- Ag1 Al4 Ga1 (P2_1/m): r2SCAN electrons per atom (filled shells, Ag 4d) 9.7, band centre from the Fermi level (filled shells, Ag 4d) -5.93 eV, electrons per atom (filled shells, Ga 4s) 1.2, band centre from the Fermi level (filled shells, Ga 4s) -6.00 eV, electrons per atom (filled shells, Ga 4p) 2.2, band centre from the Fermi level (filled shells, Ga 4p) -4.44 eV